First-principles data

Q: What does PET-OMat-S (machine-learned potential) give for Ta6CN2 in P-31m?
A: The mean atomic volume is 13.6 Å^3/atom.

Task: estimate the r2SCAN+rVV10 result for tetragonal ZnPbO2 in #99.
Answer: mean atomic volume 16.1 Å^3/atom